{"formula": "rhombohedral Al5InPAs5", "sg": "#146", "xc": "GFN1-xTB (tight binding)", "ΔE_mix vs. R3 In6PAs5 and R3 Al6PAs5 [meV/atom]": -141.6}